Simulation summary

AgCuNb (P6_3/mmc, hexagonal)
functional: WC
remark: doubtful: it includes the strain energy of another functional's geometry
alloy formation enthalpy from the P6/mmm parent compounds NbCu2 and NbAg2: 28.71 meV/atom